Computed values

According to AM05, CsPbInBr5Cl (space group P1) (at 3 GPa) has an average electron effective mass of 0.65 m₀.